Computed values

- D019 Ti3In (space group P63/mmc): LDA (remark: doubtful: it includes the strain energy of another functional's geometry) energy difference ΔE with respect to the Pm-3m phase -2.23 meV/atom
- LuF3 (space group Pm-3m), started as R-3c: WC (remark: doubtful: it includes the strain energy of another functional's geometry) energy difference ΔE with respect to the Pm-3m phase 0.02 meV/atom